With B3LYP-D4/C-PCM with 12 explicit outer waters, we obtain for [Zr(C6H6O7)(H2O)5]²⁺(aq) (square antiprismatic, singlet, ligand bound by 1 alcohol O and 2 carboxyl O, protonated at carboxyl O ×2; ligand, in any protonation state: citrate) a mean bond length from Zr to the ligand's alcohol O of 2.066 Å, a mean bond length from Zr to the ligand's carboxyl O of 2.244 Å, a mean bond length from Zr to water of 2.255 Å, a number of hydrogen bonds donated to the outer waters of 9 and a number of hydrogen bonds accepted from the outer waters of 3. With B3LYP-D4/C-PCM with 12 explicit outer waters, we obtain for aqueous [Zr(C4H4O6)(H2O)6]²⁺ (square antiprismatic, singlet, ligand bound by 1 alcohol O and 1 carboxyl O, protonated at alcohol O and carboxyl O; ligand, in any protonation state: L-tartrate) a mean bond length from Zr to the ligand's alcohol O of 2.059 Å, a mean bond length from Zr to the ligand's carboxyl O of 2.169 Å, a mean bond length from Zr to water of 2.273 Å, a number of hydrogen bonds donated to the outer waters of 11 and a number of hydrogen bonds accepted from the outer waters of 3.